First-principles data

Q: What does HSE06 give for L12 Fe3Pt (Pm-3m) (+1% biaxial strain in the (111) plane)?
A: The density of electronic states g(E) within roughly 0.2 eV on either side of the Fermi level is 0.228 states/eV per atom, the near-EF spin polarization is -35.06 % and the largest on-site spin moment is 3.197 μ_B.
In the lab, unstrained Fe3Pt (ordered fcc, Pm-3m) shows an ordered moment of 2.7 μB (for Fe).